Calculated properties

calcium thiogallate (Cccm, #66); r2SCAN+rVV10; K0: 47 GPa
ScHf4N5 (I4/m, #87); r²SCAN; K0: 270 GPa
Er4ZnIn3 (P4/mmm); r2SCAN+rVV10; K0: 70 GPa
Ga2Al4O9 (P-3c1, #165); r2SCAN+rVV10; K0: 253 GPa